Computed values

Zr3Se4Te2 (space group P3m1, No. 156), neutral vacant Te site (VTe) (site 1 of 2), vs. pure elements, 36 atoms/cell
functional: rVV10
formation energy: 2.77 eV

BiSbSeTe2 (space group R3m)
functional: PET-MAD-S 1.6+D3(BJ) (machine-learned potential)
volume: 31.7 Å³/atom

Be2ZnCdO4 (space group Pm, No. 6)
functional: PBE
remark: doubtful: it includes the strain energy of another functional's geometry
energy of mixing from BeZnO2 and BeCdO2 in the Pmn21 structure: 35.97 meV/atom

IrCuAl4 (space group I422), (100) surface, 6.1 Å film
functional: vdW-DF-cx
work function: 4.21 eV